When Al3GaP3N (Pmm2) is calculated with GGA-PBEsol, the me* is 0.19 m₀.
When BiCdInBr6 (P312) is calculated with r²SCAN, the me* is 0.97 m₀.
We ran r²SCAN on CaCu2SiS4 (I-42m) (remark: doubtful) and found that its me* is 0.92 m₀.
When LiRbNa2S2 (P4mm) is calculated with WC, the me* is 0.31 m₀.
When Au2CaGeS4 (I222) is calculated with PBEsol+D3(BJ), the me* is 0.31 m₀.
We ran r²SCAN on Zn4BeS5 (I-4m2) and found that its me* is 0.23 m₀.
We ran GGA-PBEsol on Na6OTe2 (Fm-3m) and found that its me* is 0.14 m₀.
We ran GGA-PBEsol on SnIn2CdO6 (R3) and found that its me* is 0.16 m₀.